First-principles data

- gaseous Mg(vinyl)Cl, name: chloro(vinyl)magnesium: G0W0@ωB97X-D3(BJ)//ωB97X-D3(BJ) negative of the energy of occupied level 1 relative to vacuum, counted from the highest, degenerate levels grouped 10.2 eV
- gaseous Sn(hmds), name: (bis(trimethylsilyl)amido)tin: G0W0@ωB97X-D3(BJ)//ωB97X-D3(BJ) (remark: not checked against measurements) negative of the energy of occupied level 1 relative to vacuum, counted from the highest, degenerate levels grouped 6.2 eV, negative of the energy of occupied level 2 relative to vacuum, counted from the highest, degenerate levels grouped 9.1 eV, negative of the energy of occupied level 3 relative to vacuum, counted from the highest, degenerate levels grouped 9.4 eV, negative of the energy of occupied level 4 relative to vacuum, counted from the highest, degenerate levels grouped 9.7 eV, negative of the energy of occupied level 5 relative to vacuum, counted from the highest, degenerate levels grouped 10.7 eV, negative of the energy of occupied level 6 relative to vacuum, counted from the highest, degenerate levels grouped 11.1 eV
- gaseous Mo(C6H6)(CO)2, name: (benzene)dicarbonylmolybdenum: G0W0@ωB97X-D3(BJ)//ωB97X-D3(BJ) (remark: not checked against measurements) negative of the energy of occupied level 1 relative to vacuum, counted from the highest, degenerate levels grouped 6.9 eV, negative of the energy of occupied level 2 relative to vacuum, counted from the highest, degenerate levels grouped 7.0 eV, negative of the energy of occupied level 3 relative to vacuum, counted from the highest, degenerate levels grouped 7.3 eV, negative of the energy of occupied level 4 relative to vacuum, counted from the highest, degenerate levels grouped 10.8 eV, negative of the energy of occupied level 5 relative to vacuum, counted from the highest, degenerate levels grouped 12.8 eV, negative of the energy of occupied level 6 relative to vacuum, counted from the highest, degenerate levels grouped 13.5 eV
- gaseous HfI2, name: hafnium diiodide: G0W0@ωB97X-D3(BJ)//ωB97X-D3(BJ) (remark: not checked against measurements; spin-contaminated) negative of the energy of occupied level 1 relative to vacuum, counted from the highest, degenerate levels grouped 7.6 eV, negative of the energy of occupied level 2 relative to vacuum, counted from the highest, degenerate levels grouped 10.2 eV, negative of the energy of occupied level 3 relative to vacuum, counted from the highest, degenerate levels grouped 10.5 eV, negative of the energy of occupied level 4 relative to vacuum, counted from the highest, degenerate levels grouped 10.5 eV, negative of the energy of occupied level 5 relative to vacuum, counted from the highest, degenerate levels grouped 12.2 eV, negative of the energy of occupied level 6 relative to vacuum, counted from the highest, degenerate levels grouped 20.9 eV
- gaseous Rh(thd), name: (2,2,6,6-tetramethyl-3,5-heptanedionato)rhodium: G0W0@ωB97X-D3(BJ)//ωB97X-D3(BJ) (remark: not checked against measurements; a ground state's spin is unsure; spin-contaminated) negative of the energy of occupied level 1 relative to vacuum, counted from the highest, degenerate levels grouped 7.2 eV, negative of the energy of occupied level 2 relative to vacuum, counted from the highest, degenerate levels grouped 7.5 eV, negative of the energy of occupied level 3 relative to vacuum, counted from the highest, degenerate levels grouped 8.1 eV, negative of the energy of occupied level 4 relative to vacuum, counted from the highest, degenerate levels grouped 8.7 eV, negative of the energy of occupied level 5 relative to vacuum, counted from the highest, degenerate levels grouped 10.1 eV, negative of the energy of occupied level 6 relative to vacuum, counted from the highest, degenerate levels grouped 10.7 eV
- gaseous HfOBr, name: bromooxohafnium: G0W0@ωB97X-D3(BJ)//ωB97X-D3(BJ) (remark: not checked against measurements) negative of the energy of occupied level 1 relative to vacuum, counted from the highest, degenerate levels grouped 7.9 eV, negative of the energy of occupied level 2 relative to vacuum, counted from the highest, degenerate levels grouped 10.7 eV, negative of the energy of occupied level 3 relative to vacuum, counted from the highest, degenerate levels grouped 11.1 eV, negative of the energy of occupied level 4 relative to vacuum, counted from the highest, degenerate levels grouped 11.6 eV, negative of the energy of occupied level 5 relative to vacuum, counted from the highest, degenerate levels grouped 11.7 eV, negative of the energy of occupied level 6 relative to vacuum, counted from the highest, degenerate levels grouped 12.4 eV
- gaseous GeS, name: germanium monosulfide: G0W0@ωB97X-D3(BJ)//ωB97X-D3(BJ) negative of the energy of occupied level 1 relative to vacuum, counted from the highest, degenerate levels grouped 10.2 eV, negative of the energy of occupied level 2 relative to vacuum, counted from the highest, degenerate levels grouped 15.2 eV
- gaseous SnF2Cl, name: chlorodifluorotin: G0W0@ωB97X-D3(BJ)//ωB97X-D3(BJ) (remark: not checked against measurements) negative of the energy of occupied level 1 relative to vacuum, counted from the highest, degenerate levels grouped 10.8 eV, negative of the energy of occupied level 2 relative to vacuum, counted from the highest, degenerate levels grouped 12.7 eV, negative of the energy of occupied level 3 relative to vacuum, counted from the highest, degenerate levels grouped 13.9 eV, negative of the energy of occupied level 4 relative to vacuum, counted from the highest, degenerate levels grouped 14.4 eV, negative of the energy of occupied level 5 relative to vacuum, counted from the highest, degenerate levels grouped 14.7 eV, negative of the energy of occupied level 6 relative to vacuum, counted from the highest, degenerate levels grouped 15.0 eV
- gaseous Hf(GeH3)(NMe2)3, name: tris(dimethylamido)(germyl)hafnium: G0W0@ωB97X-D3(BJ)//ωB97X-D3(BJ) (remark: not checked against measurements) negative of the energy of occupied level 1 relative to vacuum, counted from the highest, degenerate levels grouped 8.3 eV, negative of the energy of occupied level 2 relative to vacuum, counted from the highest, degenerate levels grouped 8.6 eV, negative of the energy of occupied level 3 relative to vacuum, counted from the highest, degenerate levels grouped 8.7 eV, negative of the energy of occupied level 4 relative to vacuum, counted from the highest, degenerate levels grouped 10.9 eV, negative of the energy of occupied level 5 relative to vacuum, counted from the highest, degenerate levels grouped 11.4 eV, negative of the energy of occupied level 6 relative to vacuum, counted from the highest, degenerate levels grouped 13.2 eV
- gaseous RuBr(CO)4, name: bromotetracarbonylruthenium: G0W0@ωB97X-D3(BJ)//ωB97X-D3(BJ) (remark: not checked against measurements) negative of the energy of occupied level 1 relative to vacuum, counted from the highest, degenerate levels grouped 7.8 eV, negative of the energy of occupied level 2 relative to vacuum, counted from the highest, degenerate levels grouped 9.2 eV, negative of the energy of occupied level 3 relative to vacuum, counted from the highest, degenerate levels grouped 9.3 eV, negative of the energy of occupied level 4 relative to vacuum, counted from the highest, degenerate levels grouped 9.5 eV, negative of the energy of occupied level 5 relative to vacuum, counted from the highest, degenerate levels grouped 10.4 eV, negative of the energy of occupied level 6 relative to vacuum, counted from the highest, degenerate levels grouped 10.4 eV
- gaseous CoCl(CO)2, name: dicarbonylchlorocobalt: G0W0@ωB97X-D3(BJ)//ωB97X-D3(BJ) (remark: not checked against measurements) negative of the energy of occupied level 1 relative to vacuum, counted from the highest, degenerate levels grouped 9.0 eV, negative of the energy of occupied level 2 relative to vacuum, counted from the highest, degenerate levels grouped 9.1 eV, negative of the energy of occupied level 3 relative to vacuum, counted from the highest, degenerate levels grouped 9.4 eV, negative of the energy of occupied level 4 relative to vacuum, counted from the highest, degenerate levels grouped 9.5 eV, negative of the energy of occupied level 5 relative to vacuum, counted from the highest, degenerate levels grouped 10.0 eV, negative of the energy of occupied level 6 relative to vacuum, counted from the highest, degenerate levels grouped 10.1 eV
- gaseous AsMe2(SMe), name: (methanethiolato)dimethylarsine: G0W0@ωB97X-D3(BJ)//ωB97X-D3(BJ) negative of the energy of occupied level 1 relative to vacuum, counted from the highest, degenerate levels grouped 8.6 eV, negative of the energy of occupied level 2 relative to vacuum, counted from the highest, degenerate levels grouped 9.1 eV, negative of the energy of occupied level 3 relative to vacuum, counted from the highest, degenerate levels grouped 10.9 eV, negative of the energy of occupied level 4 relative to vacuum, counted from the highest, degenerate levels grouped 11.5 eV, negative of the energy of occupied level 5 relative to vacuum, counted from the highest, degenerate levels grouped 12.4 eV, negative of the energy of occupied level 6 relative to vacuum, counted from the highest, degenerate levels grouped 14.1 eV
- gaseous N2F2, name: difluorodiazene: G0W0@ωB97X-D3(BJ)//ωB97X-D3(BJ) negative of the energy of occupied level 1 relative to vacuum, counted from the highest, degenerate levels grouped 13.9 eV, negative of the energy of occupied level 2 relative to vacuum, counted from the highest, degenerate levels grouped 14.4 eV, negative of the energy of occupied level 3 relative to vacuum, counted from the highest, degenerate levels grouped 16.7 eV, negative of the energy of occupied level 4 relative to vacuum, counted from the highest, degenerate levels grouped 17.2 eV, negative of the energy of occupied level 5 relative to vacuum, counted from the highest, degenerate levels grouped 19.2 eV, negative of the energy of occupied level 6 relative to vacuum, counted from the highest, degenerate levels grouped 19.3 eV
- gaseous c-C4H7F, name: fluorocyclobutane: G0W0@ωB97X-D3(BJ)//ωB97X-D3(BJ) negative of the energy of occupied level 1 relative to vacuum, counted from the highest, degenerate levels grouped 11.6 eV, negative of the energy of occupied level 2 relative to vacuum, counted from the highest, degenerate levels grouped 12.4 eV, negative of the energy of occupied level 3 relative to vacuum, counted from the highest, degenerate levels grouped 12.7 eV, negative of the energy of occupied level 4 relative to vacuum, counted from the highest, degenerate levels grouped 14.2 eV, negative of the energy of occupied level 5 relative to vacuum, counted from the highest, degenerate levels grouped 14.2 eV, negative of the energy of occupied level 6 relative to vacuum, counted from the highest, degenerate levels grouped 15.6 eV
- gaseous ZrCp(NH2)2, name: diamido(cyclopentadienyl)zirconium: G0W0@ωB97X-D3(BJ)//ωB97X-D3(BJ) (remark: not checked against measurements) negative of the energy of occupied level 1 relative to vacuum, counted from the highest, degenerate levels grouped 5.6 eV, negative of the energy of occupied level 2 relative to vacuum, counted from the highest, degenerate levels grouped 8.9 eV, negative of the energy of occupied level 3 relative to vacuum, counted from the highest, degenerate levels grouped 9.0 eV, negative of the energy of occupied level 4 relative to vacuum, counted from the highest, degenerate levels grouped 9.3 eV, negative of the energy of occupied level 5 relative to vacuum, counted from the highest, degenerate levels grouped 12.2 eV, negative of the energy of occupied level 6 relative to vacuum, counted from the highest, degenerate levels grouped 13.1 eV
- gaseous nPrNH2, name: propylamine: G0W0@ωB97X-D3(BJ)//ωB97X-D3(BJ) negative of the energy of occupied level 1 relative to vacuum, counted from the highest, degenerate levels grouped 9.5 eV, negative of the energy of occupied level 2 relative to vacuum, counted from the highest, degenerate levels grouped 12.2 eV, negative of the energy of occupied level 3 relative to vacuum, counted from the highest, degenerate levels grouped 12.6 eV, negative of the energy of occupied level 4 relative to vacuum, counted from the highest, degenerate levels grouped 13.3 eV, negative of the energy of occupied level 5 relative to vacuum, counted from the highest, degenerate levels grouped 13.4 eV, negative of the energy of occupied level 6 relative to vacuum, counted from the highest, degenerate levels grouped 14.3 eV
- gaseous ZrCl3(StBu), name: (tert-butanethiolato)trichlorozirconium: G0W0@ωB97X-D3(BJ)//ωB97X-D3(BJ) (remark: not checked against measurements) negative of the energy of occupied level 1 relative to vacuum, counted from the highest, degenerate levels grouped 9.6 eV, negative of the energy of occupied level 2 relative to vacuum, counted from the highest, degenerate levels grouped 10.4 eV, negative of the energy of occupied level 3 relative to vacuum, counted from the highest, degenerate levels grouped 11.7 eV, negative of the energy of occupied level 4 relative to vacuum, counted from the highest, degenerate levels grouped 11.8 eV, negative of the energy of occupied level 5 relative to vacuum, counted from the highest, degenerate levels grouped 12.0 eV, negative of the energy of occupied level 6 relative to vacuum, counted from the highest, degenerate levels grouped 12.3 eV
- gaseous InCl2(NSi2H6), name: dichloro(disilylamido)indium: G0W0@ωB97X-D3(BJ)//ωB97X-D3(BJ) negative of the energy of occupied level 1 relative to vacuum, counted from the highest, degenerate levels grouped 10.3 eV
- gaseous PtO, name: platinum monoxide: G0W0@ωB97X-D3(BJ)//ωB97X-D3(BJ) (remark: not checked against measurements) negative of the energy of occupied level 1 relative to vacuum, counted from the highest, degenerate levels grouped 9.4 eV, negative of the energy of occupied level 2 relative to vacuum, counted from the highest, degenerate levels grouped 9.8 eV, negative of the energy of occupied level 3 relative to vacuum, counted from the highest, degenerate levels grouped 10.3 eV, negative of the energy of occupied level 4 relative to vacuum, counted from the highest, degenerate levels grouped 10.6 eV, negative of the energy of occupied level 5 relative to vacuum, counted from the highest, degenerate levels grouped 11.0 eV, negative of the energy of occupied level 6 relative to vacuum, counted from the highest, degenerate levels grouped 12.7 eV
- gaseous Ru(allyl)2(CO), name: bis(allyl)(carbonyl)ruthenium: G0W0@ωB97X-D3(BJ)//ωB97X-D3(BJ) (remark: not checked against measurements) negative of the energy of occupied level 1 relative to vacuum, counted from the highest, degenerate levels grouped 7.8 eV, negative of the energy of occupied level 2 relative to vacuum, counted from the highest, degenerate levels grouped 8.2 eV, negative of the energy of occupied level 3 relative to vacuum, counted from the highest, degenerate levels grouped 9.2 eV, negative of the energy of occupied level 4 relative to vacuum, counted from the highest, degenerate levels grouped 9.4 eV, negative of the energy of occupied level 5 relative to vacuum, counted from the highest, degenerate levels grouped 10.2 eV, negative of the energy of occupied level 6 relative to vacuum, counted from the highest, degenerate levels grouped 10.7 eV
- gaseous Pt(NH2)(acac), name: (acetylacetonato)(amido)platinum: G0W0@ωB97X-D3(BJ)//ωB97X-D3(BJ) (remark: not checked against measurements) negative of the energy of occupied level 1 relative to vacuum, counted from the highest, degenerate levels grouped 8.1 eV, negative of the energy of occupied level 2 relative to vacuum, counted from the highest, degenerate levels grouped 8.3 eV, negative of the energy of occupied level 3 relative to vacuum, counted from the highest, degenerate levels grouped 8.7 eV, negative of the energy of occupied level 4 relative to vacuum, counted from the highest, degenerate levels grouped 9.6 eV, negative of the energy of occupied level 5 relative to vacuum, counted from the highest, degenerate levels grouped 9.7 eV, negative of the energy of occupied level 6 relative to vacuum, counted from the highest, degenerate levels grouped 11.3 eV
- gaseous Fe(CO)4(OH2), name: aquatetracarbonyliron: G0W0@ωB97X-D3(BJ)//ωB97X-D3(BJ) (remark: not checked against measurements) negative of the energy of occupied level 1 relative to vacuum, counted from the highest, degenerate levels grouped 7.6 eV, negative of the energy of occupied level 2 relative to vacuum, counted from the highest, degenerate levels grouped 8.8 eV, negative of the energy of occupied level 3 relative to vacuum, counted from the highest, degenerate levels grouped 14.3 eV, negative of the energy of occupied level 4 relative to vacuum, counted from the highest, degenerate levels grouped 14.5 eV, negative of the energy of occupied level 5 relative to vacuum, counted from the highest, degenerate levels grouped 15.4 eV, negative of the energy of occupied level 6 relative to vacuum, counted from the highest, degenerate levels grouped 15.6 eV
- gaseous Zr(NEtMe), name: (ethylmethylamido)zirconium: G0W0@ωB97X-D3(BJ)//ωB97X-D3(BJ) (remark: not checked against measurements; a ground state's spin is unsure) negative of the energy of occupied level 1 relative to vacuum, counted from the highest, degenerate levels grouped 5.7 eV, negative of the energy of occupied level 2 relative to vacuum, counted from the highest, degenerate levels grouped 6.2 eV, negative of the energy of occupied level 3 relative to vacuum, counted from the highest, degenerate levels grouped 6.6 eV, negative of the energy of occupied level 4 relative to vacuum, counted from the highest, degenerate levels grouped 9.0 eV, negative of the energy of occupied level 5 relative to vacuum, counted from the highest, degenerate levels grouped 11.4 eV, negative of the energy of occupied level 6 relative to vacuum, counted from the highest, degenerate levels grouped 12.8 eV
- gaseous GaF2Cl, name: chlorodifluorogallium: G0W0@ωB97X-D3(BJ)//ωB97X-D3(BJ) negative of the energy of occupied level 1 relative to vacuum, counted from the highest, degenerate levels grouped 13.0 eV
- gaseous AsH(tBu), name: (tert-butyl)hydridoarsenic: G0W0@ωB97X-D3(BJ)//ωB97X-D3(BJ) (remark: not checked against measurements) negative of the energy of occupied level 1 relative to vacuum, counted from the highest, degenerate levels grouped 8.5 eV, negative of the energy of occupied level 2 relative to vacuum, counted from the highest, degenerate levels grouped 9.4 eV, negative of the energy of occupied level 3 relative to vacuum, counted from the highest, degenerate levels grouped 9.7 eV, negative of the energy of occupied level 4 relative to vacuum, counted from the highest, degenerate levels grouped 11.2 eV, negative of the energy of occupied level 5 relative to vacuum, counted from the highest, degenerate levels grouped 11.4 eV, negative of the energy of occupied level 6 relative to vacuum, counted from the highest, degenerate levels grouped 12.1 eV
- gaseous HfH, name: hafnium monohydride: G0W0@ωB97X-D3(BJ)//ωB97X-D3(BJ) (remark: not checked against measurements) negative of the energy of occupied level 1 relative to vacuum, counted from the highest, degenerate levels grouped 6.6 eV, negative of the energy of occupied level 2 relative to vacuum, counted from the highest, degenerate levels grouped 6.6 eV, negative of the energy of occupied level 3 relative to vacuum, counted from the highest, degenerate levels grouped 7.3 eV, negative of the energy of occupied level 4 relative to vacuum, counted from the highest, degenerate levels grouped 11.1 eV
- gaseous MeOCH2CH2OMe, name: 1,2-dimethoxyethane: G0W0@ωB97X-D3(BJ)//ωB97X-D3(BJ) negative of the energy of occupied level 1 relative to vacuum, counted from the highest, degenerate levels grouped 10.2 eV, negative of the energy of occupied level 2 relative to vacuum, counted from the highest, degenerate levels grouped 10.4 eV, negative of the energy of occupied level 3 relative to vacuum, counted from the highest, degenerate levels grouped 11.9 eV, negative of the energy of occupied level 4 relative to vacuum, counted from the highest, degenerate levels grouped 12.2 eV, negative of the energy of occupied level 5 relative to vacuum, counted from the highest, degenerate levels grouped 13.0 eV, negative of the energy of occupied level 6 relative to vacuum, counted from the highest, degenerate levels grouped 13.2 eV
- gaseous WCl5(py), name: pentachloro(pyridine)tungsten: G0W0@ωB97X-D3(BJ)//ωB97X-D3(BJ) (remark: not checked against measurements) negative of the energy of occupied level 1 relative to vacuum, counted from the highest, degenerate levels grouped 8.1 eV, negative of the energy of occupied level 2 relative to vacuum, counted from the highest, degenerate levels grouped 10.4 eV, negative of the energy of occupied level 3 relative to vacuum, counted from the highest, degenerate levels grouped 10.6 eV, negative of the energy of occupied level 4 relative to vacuum, counted from the highest, degenerate levels grouped 10.8 eV, negative of the energy of occupied level 5 relative to vacuum, counted from the highest, degenerate levels grouped 11.0 eV, negative of the energy of occupied level 6 relative to vacuum, counted from the highest, degenerate levels grouped 11.4 eV
- gaseous SiH(NCO), name: hydrido(isocyanato)silicon: G0W0@ωB97X-D3(BJ)//ωB97X-D3(BJ) negative of the energy of occupied level 1 relative to vacuum, counted from the highest, degenerate levels grouped 9.3 eV, negative of the energy of occupied level 2 relative to vacuum, counted from the highest, degenerate levels grouped 12.0 eV, negative of the energy of occupied level 3 relative to vacuum, counted from the highest, degenerate levels grouped 12.4 eV, negative of the energy of occupied level 4 relative to vacuum, counted from the highest, degenerate levels grouped 14.3 eV, negative of the energy of occupied level 5 relative to vacuum, counted from the highest, degenerate levels grouped 16.3 eV, negative of the energy of occupied level 6 relative to vacuum, counted from the highest, degenerate levels grouped 17.7 eV
- gaseous Zr(CF3)(OMe)3, name: trimethoxo(trifluoromethyl)zirconium: G0W0@ωB97X-D3(BJ)//ωB97X-D3(BJ) (remark: not checked against measurements) negative of the energy of occupied level 1 relative to vacuum, counted from the highest, degenerate levels grouped 10.1 eV, negative of the energy of occupied level 2 relative to vacuum, counted from the highest, degenerate levels grouped 10.7 eV, negative of the energy of occupied level 3 relative to vacuum, counted from the highest, degenerate levels grouped 11.1 eV, negative of the energy of occupied level 4 relative to vacuum, counted from the highest, degenerate levels grouped 11.7 eV, negative of the energy of occupied level 5 relative to vacuum, counted from the highest, degenerate levels grouped 14.0 eV, negative of the energy of occupied level 6 relative to vacuum, counted from the highest, degenerate levels grouped 14.5 eV
- gaseous SiMe2(NiPr2), name: (diisopropylamido)dimethylsilicon: G0W0@ωB97X-D3(BJ)//ωB97X-D3(BJ) (remark: not checked against measurements) negative of the energy of occupied level 1 relative to vacuum, counted from the highest, degenerate levels grouped 6.5 eV, negative of the energy of occupied level 2 relative to vacuum, counted from the highest, degenerate levels grouped 8.4 eV, negative of the energy of occupied level 3 relative to vacuum, counted from the highest, degenerate levels grouped 9.1 eV, negative of the energy of occupied level 4 relative to vacuum, counted from the highest, degenerate levels grouped 10.7 eV, negative of the energy of occupied level 5 relative to vacuum, counted from the highest, degenerate levels grouped 10.9 eV, negative of the energy of occupied level 6 relative to vacuum, counted from the highest, degenerate levels grouped 11.1 eV
- gaseous Si(NCO), name: (isocyanato)silicon: G0W0@ωB97X-D3(BJ)//ωB97X-D3(BJ) (remark: not checked against measurements) negative of the energy of occupied level 1 relative to vacuum, counted from the highest, degenerate levels grouped 7.2 eV, negative of the energy of occupied level 2 relative to vacuum, counted from the highest, degenerate levels grouped 11.6 eV, negative of the energy of occupied level 3 relative to vacuum, counted from the highest, degenerate levels grouped 12.0 eV, negative of the energy of occupied level 4 relative to vacuum, counted from the highest, degenerate levels grouped 12.2 eV, negative of the energy of occupied level 5 relative to vacuum, counted from the highest, degenerate levels grouped 12.5 eV, negative of the energy of occupied level 6 relative to vacuum, counted from the highest, degenerate levels grouped 16.3 eV